Computed values

DD-PBE0 on HSE06 geometries run on wurtzite ZnO, complex of aluminum replacing zinc and a zinc vacancy, charge 0, spin 1/2, about C1 symmetry, nucleus: Zn with 4 O at 1.94 to 2.00 Å, 2.0 Å from the atom with the most spin finished: ⁶⁷Zn electric quadrupole coupling e²qQ/h = 17.7 MHz, integrated spin magnetization in the atom's Voronoi volume = 0.006 electrons
hybrid DFT (HSE06) run on InGaZnO4 (P2/m), complex of aluminum replacing zinc and interstitial oxygen, Ga and Zn ordered in rows, charge 0, spin 1/2, about C1 symmetry, nucleus: Zn with 5 O at 2.00 to 2.22 Å, 2.38 Å from the atom with the most spin (remark: this charge is never the stable one) finished: ⁶⁷Zn electric quadrupole coupling e²qQ/h = -9.56 MHz, nuclear quadrupole coupling asymmetry η = 0.80, integrated spin magnetization in the atom's Voronoi volume = 0.011 electrons, atomic s spin population ρs (PAW sphere) = -0.002 electrons, atomic d spin population ρd (PAW sphere) = 0.010 electrons